Calculated properties

Crystal & Space group & System & Theory & Remark & Result \\
\hline
ordered Hf₀.₅Zr₀.₅O₂ & Pc, monoclinic & Mn-on-Hf substitution, polar orthorhombic phase, Hf and Zr in alternate (001) planes, charge -1, spin 2, about C1 symmetry, nucleus: O with 1 Mn at 1.97 Å, 1 Hf at 2.07 Å and 1 Zr at 2.20 Å, 1.97 Å from the atom with the most spin & r2SCAN on HSE06 geometries & the sign means little, as η is near 1 & nuclear quadrupole coupling constant of ¹⁷O -3.27 MHz \\
6.25 cat% Y-doped polar orthorhombic HfO₂ (Pca21) with charge-compensating vacancies on 1.56% of the oxygen sites and dopants sequentially filling neighboring cation layers perpendicular to the c axis & - & stress-free, Hf30Y2O63 cell, uniform polarization reversal with the polar and spacer layers swapping roles & r2SCAN+rVV10 & not checked against measurements; another path to the same state is lower & energy barrier to polarisation reversal, ΔEb 93.7 meV per formula unit \\
aqueous [Cu(CH2N5)2(OH)(H2O)2]⁻ & - & square pyramidal, doublet, ligand bound by 2 ring N; ligand, in any protonation state: 5-aminotetrazolate & B3LYP-D4/C-PCM with no outer waters & - & shortest bond length from Cu to the ligand's ring N 1.988 Å; longest bond length from Cu to the ligand's ring N 1.993 Å; r(Cu-OH) 1.932 Å; shortest copper–water bond length 2.120 Å; Cu–H2O bond length (max) 2.530 Å \\
clean MgO(100) surface & - & O atom (in C5HF6O2; bonded to C, and to Mg of the surface; accepting an H bond from O; one of 2 alike) of reacted hexafluoroacetylacetone (enol) (split into C5HF6O2 (on Mg) and H (on O)), coverage 0.71 per nm² & HSE06 ΔSCF on r2SCAN+rVV10 geometries & its lab check passed, but had no case like this; other products may be lower; less sure, as electrons probably drifted into a level that the hole pulls down & O 1s core ionization energy (relative to the vacuum level of the surface with no adsorbate, calibrated using one experimental peak) 536.37 eV; O 1s relative binding energy (substrate line set to zero) 2.68 eV \\
Ga adatom on a freestanding 2H-MoTe₂ monolayer & - & - & DFT-HSE06 & not checked against measurements & binding energy of the free neutral atom to the sheet (positive if bound) 1.21 eV \\
Ru(0001) (clean) & - & band of the antisymmetric N-C stretch of CH3 bonded to N (mixed with the rock of CH3 bonded to N; the 2nd highest in wavenumber of 3 such; one mode per cell) at the reacting site after the step Ti(NMe2)4 → Ti(NMe2)3* + NMe2*, 1.0 nm² cell & DFT-PBEsol & such values missed their lab check in r2SCAN+rVV10; the product may have lower forms & ν̃_harm 1126 cm^-1 \\
diamond cubic Si & Fd-3m & interstitial Ca, charge 0, spin 1, about C3v symmetry, nucleus: Si with 4 Si at 2.35 to 2.36 Å, 5.99 Å from the atom with the most spin, mean of 3 alike & r2SCAN on HSE06 geometries & probably depends on the cell's size; rough, as it's sensitive to the k-mesh; the isotropic part lacks core polarization & isotropic ²⁹Si hyperfine parameter A_iso -12.1 MHz; anisotropic part b of the silicon-29 hyperfine interaction (where A∥ = a + 2b) -0.12 MHz \\
cleavage of C₂H₆* into C₂H₅* and H* on Al/Cu-terminated η2-CuAl(001) (setting with b shortest and a longest) & - & - & r2SCAN+rVV10//rev-vdW-DF2 & not checked against measurements & reaction energy with each species adsorbed separately 0.01 eV \\
w-aluminum nitride & - & Hf-Be pair (Hf_{Al}–Be_{Al}), charge -1, spin 1/2, about C1 symmetry, nucleus: N with 4 Al at 1.87 to 1.90 Å, 3.5 Å from the atom with the most spin & DD-PBE0 on HSE06 geometries & - & a_iso(¹⁴N) 18.4 MHz; ¹⁴N anisotropic hyperfine constant b (A∥ = a + 2b) 1.26 MHz; quadrupolar coupling constant CQ for nitrogen-14 -0.11 MHz; atomic spin population (Voronoi partitioning) 0.037 electrons \\
H-terminated Ge(110) & - & reaction GaCl3(g) + H* → GaCl2* + HCl(g) (exchange with a surface group; the two bonds swap partners) at a surface Ge atom, 1.36 nm² cell & r2SCAN+rVV10 & - & ZPE shift of the forward reaction barrier, from the adsorbed state -0.09 eV; ZPE(TS) − ZPE(separated reactants) -0.08 eV; zero-point vibrational contribution to ΔE_ads in the pre-reaction state 0.01 eV; change in the reaction energy on including ZPE, for separated reactants going to separated products -0.03 eV \\
cubic diamond (carbon) & - & C-Ge pair (Cᵢ–Ge_{C}), charge +1, C1 but nearly Cs symmetry, local vibrational mode: the 3rd highest of 3 found about its light atoms, mostly of atoms other than the defect's C & HSE06 at r2SCAN's lattice & - & ν_harm 1490 cm^-1 \\
amorphous Y2O3 & - & one He atom, at one cell's bottleneck, in a ring of 3 Y and 3 O atoms, centred 1.93 Å from the nearest atom of the undisturbed glass, closest contact He to O 2.12 Å, at the transition state & r2SCAN+rVV10 & a learned potential made the glass & highest harmonic vibrational wavenumber of the guest in the rigid glass 770 cm^-1; 2nd highest harmonic frequency from the guest-only partial Hessian 610 cm^-1 \\
bare (001)-oriented monoclinic HfO₂ surface & - & ordered monolayer of the carboxylic acid C12H25NO2 (R-COOH → RCOO* + H*, R = 11-aminoundecyl, H* on a surface anion), 2.53 molecules per nm², 2 per cell & rev-vdW-DF2 & includes a rearrangement of the surface & number of gauche defects in the chains 0 per cell; mean number of surface anchoring bonds 2 per molecule; mean bond length between adsorbate O and surface Hf 2.18 Å \\
a-In–Ga–Zn–O with cation ratio In:Ga:Zn = 1:3:2 & - & O atom (neighbours Zn at 1.99 Å (which has 4 O), Zn at 2.03 Å (4 O), Zn at 2.05 Å (4 O), In at 2.11 Å (5 O)), defect-free, quenched sample 5, 1 eV broadening, energy scale calibrated to ZnO's measured peak & LAK with a full core hole on r2SCAN geometries & such values missed their lab check; a learned potential made the glass & E_onset (O K-edge, σ = 0.25 Mb) 531.62 eV; O K-edge absorption centroid position in the 528–548 eV window 538.34 eV; energy position of peak 1 of 3 in the O K-edge X-ray absorption near-edge structure 533.5 eV; energy of the 2nd of 3 peaks in the O K-edge XANES 536.6 eV; hν at O K-edge XAS peak 3 of 3 543.9 eV \\
hydroxylated α-cristobalite SiO₂(101) (single silanols, 4.9 OH/nm²) & - & band of the Hf-O stretch of OH bonded to Hf and O (mixed with the skeletal bend at O bonded to Hf and O; one mode per cell) at the reacting site after the step O-HfCl3* + H2O2 → O-HfCl2(OOH)* + HCl (earlier: HfCl4 binds at O-H and loses Cl as HCl), 1.6 nm² cell & rev-vdW-DF2 & the product may have lower forms & average length of the stretching bonds 2.273 Å \\
interstitial O near the interface of amorphous HfO2 on amorphous InGaZnO4 & - & 0.7 Å into the amorphous InGaZnO4 from interface 1, bonded to 1 In + 1 O at charge +1, bonded to 1 Ga + 1 In + 1 Zn at charge -2, Fermi level at the VBM of amorphous InGaZnO4, against O2 molecules & DFT-r2SCAN & one site in one model; includes a wider rearrangement of the stack; the defect moves or rebonds away from this site; not converged with the cell's size; its depth differs with its charge; not checked against measurements & formation energy of the defect with charge q = -2 3.63 eV \\
Hf₂Si₂O₅N₂ in the amorphous state & - & reaction Si-O + NH3 → Si-NH2 + H-O of one molecule with one Si-O bond, mean over 3 typical bonds & PBE0-D3(BJ) on r2SCAN+rVV10 geometries & barely checked against measurements; a learned potential made the glass; probably about 0.2 eV too low, to judge by coupled cluster on molecules; the search is unsure in glasses with a metal; a higher saddle may lie on the way; at some sites a higher saddle may lie on the way; at some sites it includes a lasting rearrangement of the glass & energy of the transition state with respect to the separated reactants (free molecule and glass) 2.63 eV \\
amorphous In-Ga-Zn oxide (In:Ga:Zn = 3:1:2) & - & metal with a share of the trapped electrons at interstitial H (charge -1; with two electrons trapped on metals) & r2SCAN ΔSCF & not checked against measurements; a learned potential made the glass; most sites may ionize in a larger cell; some sites include a lasting rearrangement of the glass; most sites are probably less stable than at charge +1 & Ga 2p binding energy shift scatter (1σ, 7 sites where the selected atom is Ga) 0.27 eV \\
Sc,Cl-codoped t-ZrO₂ (P42/nmc) with 6.25% Sc on the cation sublattice and 3.12% Cl on the anion sublattice & - & stress-free, one quasi-random Zr30Sc2O62Cl2 cell & DFT-PBEsol & the same calculation in r2SCAN+rVV10 missed its lab check; the tetragonal cell is distorted, and is tetragonal only on average; linear only in small fields; functionals disagree widely & mean static relative permittivity at constant strain 58.2; ε_min^S (static, smallest principal value) 20.5; ε2^S (static, ε1^S ≤ ε2^S ≤ ε3^S, principal values) 46.1; largest principal static relative permittivity ε^S 108.0 \\
CuBr (110) surface & - & top Cu atom (originally bonded to 3 Br) carrying 2 NH3, 1.78 nm² cell & r2SCAN+rVV10 & a state is an ion pair, not a neutral adsorbed molecule; the whole slab distorted, so it may not be the real surface & Bader atomic charge of Cu 0.56 e; combined Bader charge of the ligands 0.27 e; displacement of the Cu atom toward the vacuum 1.96 Å; remaining surface coordination of the Cu atom, ligands excluded 0 \\
C on Si's site with added F near the interface of nitrided SiO2 on the polar faces of 4H-SiC & - & 3.2 Å into the 4H-SiC from interface 1, the Si face, (0001), of 4H-SiC against nitrided SiO2 & HISS & one site in one model; the same calculation in HSE06 missed its lab check & (0/-1) charge transition level above the VBM of 4H-SiC 2.98 eV \\
InAlP2 (P-4m2) with C on 3.12% of the P sites (6.8×10²⁰ cm⁻³) & - & ordered alloy, periodic array of neutral dopants, at the undoped r2SCAN lattice, no spin-orbit coupling & HSE06 on r2SCAN geometries & not checked against measurements & Fermi velocity relative to that of the undoped band, corrected for supercell zone folding 1; Bloch character of the unfolded band at the Fermi energy 98 %; C character of the band at the Fermi surface 2.4 %; host band weight on the substitution site before doping (at the Fermi surface) 2.4 % \\
rutile tin dioxide & P4₂/mnm, tetragonal & Zn-on-Sn substitution, charge 0, spin 1, about C2v symmetry, nucleus: Zn with 4 O at 1.98 to 2.08 Å, part of the defect, 2.32 Å from the atom with the most spin & r2SCAN on HSE06 geometries & a lower, rearranged state exists; the isotropic part lacks core polarization & isotropic part of the zinc-67 hyperfine coupling -4.38 MHz; axial component (A∥ − A_iso)/2 of the ⁶⁷Zn hyperfine tensor 0.14 MHz \\
a-Si₂N₂O slab carrying 1.7 NH₂, 3.4 OH and 3.4 NH per nm² of surface & - & etch step (*N)(*O)2SiF + HF(g) → (*O)2SiF2 + *NH (HF breaking the Si-N back bond), at the Si that starts bonded to F at 1.59, O at 1.62, O at 1.62 and N at 1.70 Å, whose 1.70 Å bond breaks, 1.18 nm² cell & HSE06-D3(BJ)//r2SCAN+rVV10 & not checked against measurements; one patch of a glass that a learned potential made; one site of one small amorphous model; the surface is metastable, as it has a lower form & E_ads of the reactant (negative if bound) -0.76 eV \\